First-principles data

* surface reaction CH3CH2CH2CH2_ads → CH3CH2CH2CH_ads + H_ads on Al3Sc(111), Al/Sc termination: harmonic transition-state theory on r²SCAN+rVV10//rev-vdW-DF2 (remark: the same calculation in rev-vdW-DF2 missed its lab check on barriers) log10(kf/s⁻¹) at 200 °C 4.4, log10(kf/s⁻¹) at 300 °C 5.9, log10(kf/s⁻¹) at 400 °C 7.0, log10 of the backward rate constant in site⁻¹ s⁻¹ at 300 °C and unit coverages 1.7
* *Mo(CH3)F5 + *H → *MoF5 + *CH4 on Mo(111): harmonic transition-state theory on r²SCAN+rVV10//rev-vdW-DF2 (remark: the same calculation in rev-vdW-DF2 missed its lab check on barriers; a much lower path may exist; further bonds break past the saddle) log10 of the site-normalized forward rate constant in s⁻¹ at unit coverages, 200 °C -0.4, log10 of the site-normalized forward rate constant in s⁻¹ at unit coverages, 300 °C 1.9, log10 of the site-normalized forward rate constant in s⁻¹ at unit coverages, 400 °C 3.5, log10 of the backward rate constant in site⁻¹ s⁻¹ at 300 °C and unit coverages -4.1
* formation of cyclo[CCCH2CH2CCCH2CH]* and H* from cyclo[CCCH2CH2CCCH2CH2]* on the Ir(211) facet: harmonic transition-state theory on optB88-vdW//rev-vdW-DF2 (remark: the same calculation in rev-vdW-DF2 missed its lab check on barriers) log10(kf/s⁻¹) at 200 °C 7.1, log10(kf/s⁻¹) at 300 °C 8.1, log10(kf/s⁻¹) at 400 °C 8.9, log10 of the backward rate constant in site⁻¹ s⁻¹ at 300 °C and unit coverages 3.6
* the reaction MoO2(NH3)Cl2* → MoO2(NH2)Cl2* + H* on Mo/N-terminated β-Mo2N(001): harmonic transition-state theory on RPBE//rev-vdW-DF2 (remark: only an estimate, as no saddle converged) log10(kf/s⁻¹) at 200 °C -8.1, log10(kf/s⁻¹) at 300 °C -4.4, log10(kf/s⁻¹) at 400 °C -1.8, log10 of the backward rate constant in site⁻¹ s⁻¹ at 300 °C and unit coverages -2.2